- monoclinic ZnN₂H₄Se (space group P2₁), neutral N_Se center, 32-atom cell: optB88-vdW calculated largest energy gap near the Fermi level 1.884 eV, calculated energy separation between the highest filled and lowest empty states 0.099 eV